DFT results

DFT-r2SCAN run on W₅Mo₃ [R32, no. 155], (101̄0) surface, t_film = 10.2 Å finished: work function φ = 4.38 eV
HSE03 run on HfZr₂NbN₄ [P4/mmm, no. 123], (110) surface, t_film = 11.2 Å finished: work function φ = 2.23 eV
DFT-PBEsol run on Ni₃AsS [Pmc2₁, no. 26], (010) surface, t_film = 12.9 Å finished: work function φ = 4.78 eV
BEEF-vdW run on Pt4Cu [R-3m], (10-11) surface, 9.4 Å film finished: work function φ = 5.60 eV
DFT-r2SCAN run on Zr₂MoB₆ [P6/mmm, no. 191], (101̄0) surface, t_film = 13.9 Å finished: work function φ = 4.12 eV
DFT-r2SCAN run on Mo, (001) film, about 8 Å thick, with W for the outermost Mo finished: work function φ = 4.27 eV
optB86b-vdW run on ScRu₄Sn₆ [I4̄2m, no. 121], (001) surface, t_film = 14.6 Å finished: work function φ = 4.75 eV
DFT-PBEsol run on Hf₂CuGa [Fm3̄m, no. 225], (110) surface, t_film = 9.2 Å finished: work function φ = 4.27 eV